Calculated properties

compound & case & method & result \\
\hline
second transition state in the aqueous cleavage of the Hf-O bond of Hf(OH)3-OHf(OH)3 (a cluster model of HfO2) by NH2OH (by its O) & 3 further explicit waters, etchant at 1 mol/L, a path on which the metal first binds the new group; at this point: Hf-O breaks & B3LYP-D4/C-PCM & Hf-O distance (bond to the leaving group) 3.356 Å; magnitude of the imaginary frequency 81 cm-1 \\
the reactant complex of the gas-phase reaction Hf(N(CH3)2)3Cp + HOSiH2OSiH2OH → Hf(OSiH2OSiH2OH)(N(CH3)2)2Cp + HN(CH3)2 & singlet; path: direct proton transfer from the second OH; second reactant: a molecular model of a pair of neighbouring silanols; surface modeled: silica & ωB97X-D3(BJ) & Hf-O distance (bond that the reaction forms) 2.25 Å; Hf-O Mayer bond order (bond that the reaction forms) 0.36; H-N distance (bond that the reaction forms) 4.95 Å; H-N Mayer bond order (bond that the reaction forms) 0.00; H-O distance (bond that the reaction forms) 1.92 Å; H-O Mayer bond order (bond that the reaction forms) 0.09 \\
first transition state for H$_2$O$_2$ with an intact O-O bond cleaving the Hf-O linkage of Hf(OH)F$_2$-OHf(OH)$_3$, a HfO$_2$ cluster model, in aqueous solution & 3 further explicit waters, etchant at 1 mol/L, a path on which the metal first binds the new group; at this point: Hf-O forms & B3LYP-D4/C-PCM & Hf-O distance (bond to the leaving group) 2.119 Å; magnitude of the imaginary frequency 104 cm-1; Hf-O distance (forming bond) 3.000 Å; angle between the forming bond and the bond to the leaving group 69 degrees \\
vapor-phase conversion of HfH$_2$(CH$_3$O)$_2$ and AlH$_3$ into HfH$_3$(CH$_3$O) and AlH$_2$(CH$_3$O) by exchange of ligands & - & ωB97X-D3(BJ) & Hf-O distance (reacting bond in the first reactant) 1.91 Å; Hf-O Mayer bond order (reacting bond in the first reactant) 1.07; Hirshfeld charge on the Hf in the first reactant 0.74 e; Al-H distance (reacting bond in the second reactant) 1.59 Å; Al-H Mayer bond order (reacting bond in the second reactant) 0.95; Hirshfeld charge on the Al in the second reactant 0.49 e \\